{"compound": "NbPTe3Se", "space_group": "Cmmm", "method": "r2SCAN+rVV10", "V/N [A^3/atom]": 24.6}
{"compound": "Cr₃Al₅O₁₂", "space_group": "P321", "method": "r2SCAN+U", "V/N [A^3/atom]": 8.9}
{"compound": "Re₂Si", "space_group": "Pbam", "method": "DFT (r2SCAN)", "V/N [A^3/atom]": 13.8}
{"compound": "TiCu₂O₅", "space_group": "P2₁/m", "method": "DFT (r2SCAN)", "V/N [A^3/atom]": 10.3}
{"compound": "Re₄MoC₃", "space_group": "P6̄m2", "method": "DFT (r2SCAN)", "V/N [A^3/atom]": 11.2}
{"compound": "Ni₂NbTi", "space_group": "Pmmn", "method": "DFT (r2SCAN)", "V/N [A^3/atom]": 13.9}
{"compound": "Rh₂Si₃Bi", "space_group": "P3̄m1", "method": "DFT (r2SCAN)", "V/N [A^3/atom]": 18.0}
{"compound": "Mo₁₁Si₅", "space_group": "Fmm2", "system": "no spin", "method": "DFT (r2SCAN)", "V/N [A^3/atom]": 14.5}